Calculated properties

PBEsol gives a neutral Ir interstitial in In3AgPdIrY3 in P3 (relative to the pure elements, supercell of 27 atoms) a defect formation energy of 1.5 eV.
r2SCAN gives a neutral Bi-on-Se antisite (site 1 of 2) in BiSc4Se3 in Pmmm (relative to the pure elements, supercell of 32 atoms) a defect formation energy of 2.3 eV.
LDA predicts that a neutral Cu-on-Si antisite (site 3 of 3) in Cu4Ca2Si3P in P4mm (relative to the pure elements, supercell of 40 atoms) (remark: doubtful: it includes the strain energy of another functional's geometry) has a defect formation energy of 1.3 eV.
mBEEF predicts that a neutral Sn-on-La antisite in LaSnSe in P4/nmm (24-atom cell, from the pure elements) (remark: doubtful: it includes the strain energy of another functional's geometry) has a defect formation energy of 4.5 eV.
PBEsol gives a neutral Si monovacancy (site 2 of 3) in Ge3Si3C2 in Pmm2 (relative to the pure elements, supercell of 32 atoms) a defect formation energy of -0.1 eV.
PET-OMAD-S (machine-learned potential) gives a neutral Au monovacancy (next to 2 Au and 6 Sn) in Sn3InAu2 in P-6m2 (relative to the pure elements, supercell of 36 atoms) a defect formation energy of 0.6 eV.
vdW-DF3-opt1 gives a neutral Ga-on-In antisite (site 2 of 3) in GaIn3As4 in P3m1 (relative to the pure elements, supercell of 32 atoms) (remark: doubtful: it includes the strain energy of another functional's geometry) a defect formation energy of -0.2 eV.
r2SCAN predicts that a neutral Ga-on-Pt antisite (site 1 of 3) in Ga3Pt4MnCa2 in P-4m2 (relative to the pure elements, supercell of 30 atoms) has a defect formation energy of 1.5 eV.
r2SCAN gives a neutral Pt interstitial in SrPt2O6 in P-31m (27-atom cell, from the pure elements) a defect formation energy of -1.9 eV.
PET-OMAD-S (machine-learned potential) gives a neutral Ir monovacancy (site 1 of 3) in Ir4MgSr2Ge3 in P-4m2 (relative to the pure elements, supercell of 30 atoms) a defect formation energy of 1.5 eV.
PBEsol predicts that a neutral Ge monovacancy in La2MgGe2 in P4/mbm (relative to the pure elements, supercell of 30 atoms) has a defect formation energy of 2.4 eV.
PBEsol predicts that a neutral P interstitial in La4SbP2Se in P2/m (relative to the pure elements, supercell of 32 atoms) has a defect formation energy of 1.3 eV.
PET-OMat-S (machine-learned potential) gives a neutral N monovacancy (next to 5 Mo and 1 V) in Mo5VTi2N4 in Pmm2 (relative to the pure elements, supercell of 24 atoms) a defect formation energy of 1.0 eV.
MS-PBEl gives a neutral Sn-on-Pb antisite (site 2 of 2) in SnCdPb2S4 in Pmm2 (relative to the pure elements, supercell of 32 atoms) (remark: doubtful: it includes the strain energy of another functional's geometry) a defect formation energy of 0.3 eV.
vdW-DF3-opt2 gives a neutral Zn-on-Cd antisite in MgCd6ZnSe8 in I-4m2 (32-atom cell, from the pure elements) (remark: doubtful: it includes the strain energy of another functional's geometry) a defect formation energy of -0.1 eV.
MS-PBEl predicts that a neutral Ba monovacancy (site 2 of 2) in CuNiBa2 in R3m (relative to the pure elements, supercell of 28 atoms) (remark: doubtful: it includes the strain energy of another functional's geometry) has a defect formation energy of 1.7 eV.